Simulation summary

DFT-r2SCAN run on amorphous InGaZnO4 of low density (5.53 g/cm³), Zn atom (neighbours O at 1.91, 1.93, 2.07 and 2.08 Å; nearest metal Ga at 2.81 Å; 3.98 Å from the defect) at interstitial H (charge 0; as H on metal; nearest metals Zn at 1.7 Å, In at 2.4 Å, Zn at 2.7 Å, Zn at 3.0 Å and Zn at 3.8 Å) (remark: a learned potential made the glass; the structure isn't a minimum in HSE06; the isotropic part lacks core polarization; this form is never the stable one in HSE06) finished: contact hyperfine coupling to the Zn-67 nucleus = 9.4 MHz, principal ⁶⁷Zn HFCC (smallest in magnitude) = 7.4 MHz, intermediate-magnitude ⁶⁷Zn A-tensor principal component = 9.0 MHz, largest-magnitude principal value of the ⁶⁷Zn hyperfine tensor = 11.9 MHz